Crystal  Symmetry  Case  Functional  Remark  Result
NbC  Fm-3m  Zn substituting for Nb, rich limits set by the pure elements or spontaneous vacancies, ignoring other compounds  r²SCAN  not checked against measurements  defect formation energy of dissolved Zn, Nb-rich chemical potentials, bulk Zn reference 2.50 eV; defect formation energy of dissolved Zn, C-rich chemical potentials, bulk Zn reference 2.44 eV
α-cristobalite SiO2(101) with 4.9 single silanols per nm²  -  gain peak (mostly the O-H stretch of weakly hydrogen-bonded OH bonded to Si; the lower in wavenumber of 2 such) in the infrared difference spectrum (after less before, reacting groups only, field normal to the surface, 20 cm-1 line width) of the step O-SiMe3* + BCl3 → O-BCl2* + SiMe3Cl (earlier: SiMe3(NMe2) binds at O-H and loses NMe2 as HNMe2), 1.6 nm² cell  r²SCAN+rVV10  not checked against measurements; the product may have lower forms  IR intensity gain per cell, expressed as a single line of equal peak height 73 km/mol
the reaction CoCp(CO)2* → CoCp(CO)* + CO* on Co/Si-terminated CoSi(100) precovered with 5.1 CH3 per nm²  -  1.56 nm² cell  harmonic transition-state theory on rev-vdW-DF2  this method missed its lab check on clean surfaces' barriers; may be too fast, as any rise to the separated fragments isn't counted  log10(kf/s⁻¹) at 200 °C 3.2; log10(kf/s⁻¹) at 300 °C 5.0; log10(kf/s⁻¹) at 400 °C 6.2; common logarithm of the reaction probability per surface collision from the gas phase at 300 °C, layer blocking not included -0.1
Ge at the coincidence interface of Cu(111) with Si-terminated 3C-SiC(111)  -  substituting on the most open Cu site, one solute atom per 0.72 nm², matched at 13:9 surface cells, rotated by 13.9°, SiC strained by -1.4% and -1.4%  r²SCAN  not checked against measurements; an idealized interface, with no sites tried inside the SiC  segregation energy ΔE_seg from a bulk Cu substitutional site (negative if bound) 0.15 eV